Simulation summary

PBE run on MoN₂Nb (P6̄m2), at 2.5 GPa finished: density of states within about 0.2 eV of the Fermi level = 0.455 states/eV per atom, mean Fermi velocity = 4.807 10⁵ m/s
PBEsol run on InLa₂PbSi₂ (Imm2) finished: density of states within about 0.2 eV of the Fermi level = 0.462 states/eV per atom
PBEsol run on AuCoNbY (Amm2), -0.75% axial strain in the [001] direction finished: density of states within about 0.2 eV of the Fermi level = 0.533 states/eV per atom, mean Fermi velocity = 3.399 10⁵ m/s, energy relative to the unstrained cell = 0.196 meV/atom, uniaxial stress, positive in tension = -0.354 GPa
PBE run on AsB (P6₃/mmc) finished: density of states within about 0.2 eV of the Fermi level = 0.315 states/eV per atom, mean Fermi velocity = 11.12 10⁵ m/s, energy relative to the zinc blende structure = 999.0 meV/atom
PBE run on Al₂CuIr (P4/mmm), under biaxial strain of -3% in the (100) plane finished: density of states within about 0.2 eV of the Fermi level = 0.341 states/eV per atom, energy relative to the unstrained cell = 14.47 meV/atom, mean in-plane stress, positive in tension = -3.136 GPa
LAK run on CCrNV (P4/mmm), in the unit cell of CrTiCN finished: density of states within about 0.2 eV of the Fermi level = 0.503 states/eV per atom, mean Fermi velocity = 4.161 10⁵ m/s, spin polarisation near the Fermi level = -15.40 %, largest spin moment on one atom = 2.387 μB
PBE run on Fe₅Ni (Cmmm) finished: density of states within about 0.2 eV of the Fermi level = 0.842 states/eV per atom, spin polarisation near the Fermi level = -54.10 %, largest spin moment on one atom = 2.649 μB
PW91 run on CoCuGaSb (Pmc2₁) finished: density of states within about 0.2 eV of the Fermi level = 0.340 states/eV per atom
r²SCAN run on MnNb (Cmmm) finished: density of states within about 0.2 eV of the Fermi level = 1.066 states/eV per atom, mean Fermi velocity = 4.607 10⁵ m/s, spin polarisation near the Fermi level = -12.37 %, largest spin moment on one atom = 2.624 μB
SCAN run on HfSe₂ (P6₃/mmc) (remark: doubtful) finished: density of states within about 0.2 eV of the Fermi level = 0.082 states/eV per atom
PBE run on Al₂CaSi₂ (P3̄m1) finished: density of states within about 0.2 eV of the Fermi level = 0.133 states/eV per atom
PBE run on Fe₃Ni₅Zn₂ (P4/mmm), under biaxial strain of +0.75% in the (001) plane finished: density of states within about 0.2 eV of the Fermi level = 0.612 states/eV per atom, spin polarisation near the Fermi level = -40.55 %, largest spin moment on one atom = 2.697 μB, energy relative to the unstrained cell = 0.664 meV/atom, mean in-plane stress, positive in tension = 1.395 GPa